Calculated properties

With DFT-r2SCAN, we obtain for Cd3SeS2 (Cc) a magnetic moment of 0.00 μB per atom. Calculations on Ba5Si8O21 (C2/c) (start: r²SCAN, carriers: holes) with G₀W₀@r2SCAN, with spin-orbit coupling where it matters, at 300 K yield a density-of-states mass of the holes by G0W0 of 14.47 mₑ.